Simulation summary

Within r2SCAN+rVV10//rev-vdW-DF2, the bond scission of adsorbed CH3NH2 that gives CH2NH2* and H* on cobalt (0001) (remark: the same calculation in rev-vdW-DF2 missed its lab check) is found to have an activation energy from the adsorbed reactant of 1.02 eV and a transition-state level on the energy profile, with the gas-phase reactant as zero of -0.15 eV.
Within RPBE//rev-vdW-DF2, the surface reaction CCHCHCCCO_ads → CCHCHCC_ads + CO_ads over Ir(211) is found to have an activation energy from the adsorbed reactant of 0.02 eV.
Within RPBE//rev-vdW-DF2, Si(CH3)3(OC(CH3)(CHC(CH3)(O)))* → acac* + Si(CH3)3* on Ru(0001) (acac: acetylacetonate) (remark: the reactant is unbound in this method, so this means little) is found to have an activation energy from the adsorbed reactant of 1.32 eV.
Within rev-vdW-DF2, splitting of chemisorbed SiBr3I into adsorbed SiBr2I and a bromine adatom on Si-terminated Mo3Si(110) (remark: this method missed its lab check; DFT didn't follow the whole path) is found to have an activation energy from the adsorbed reactant of 0.02 eV and a transition-state level on the energy profile, with the gas-phase reactant as zero of -0.88 eV.
Within RPBE//rev-vdW-DF2, splitting of chemisorbed SiH3Br into adsorbed SiH2Br and a hydrogen adatom on Si-terminated NbSi2(10-12) (remark: it probably has a faster way to split) is found to have an activation energy from the adsorbed reactant of 0.02 eV and a transition-state level on the energy profile, with the gas-phase reactant as zero of -0.21 eV.
the reaction Ti(cyclo[CCHCHCHCHCH])* → Ti* + cyclo[CCHCHCHCHCH]* on Si-terminated C49-TiSi2(021) (axes a < c < b) was studied in RPBE//rev-vdW-DF2, where its activation energy from the adsorbed reactant equals 2.07 eV.
the reaction Ti(CH3CH(CH3)O)* → Ti(CH3C(CH3)O)* + H* on N/Ti-terminated TiN(100) was studied in rev-vdW-DF2 (remark: this method missed its lab check; the barrier may be too low, as DFT didn't follow the whole path; the top lies below the separated reactants or products), where its activation energy from the adsorbed reactant equals 0.67 eV.
Within RPBE//rev-vdW-DF2, *CH2CHCHCH → *CHCHCHCH + *H on theta-CuAl2(001) (Al-terminated) is found to have an activation energy from the adsorbed reactant of 1.28 eV.